Simulation summary

compound  symmetry  case  functional  volume [Å³/atom]
tetragonal ScPt₆Ag  P4/mmm, no. 123  (001) in-plane biaxial strain of -0.8%  HSE06 hybrid DFT  15.5